Calculated properties

Calculations on CaLa2AgAu5 (Amm2) with r²SCAN+D4+SOC (remark: doubtful: it includes the strain energy of another functional's geometry) yield a ΔE_mix vs. P6/mmm CaLa2Ag6 and P6/mmm CaLa2Au6 of -17.32 meV/atom.